Within HSE06+D3, RuHfI₄Br₂ (C2/m) is found to have a mean interatomic distance between iodine and its 2 nearest neighbouring atoms of 2.765 Å and a mean interatomic distance between bromine and its 2 nearest neighbouring atoms of 2.567 Å.
β-PtI₂ (P2₁/c) was studied in r2SCAN, where its mean interatomic distance between iodine and its 2 nearest neighbouring atoms equals 2.622 Å.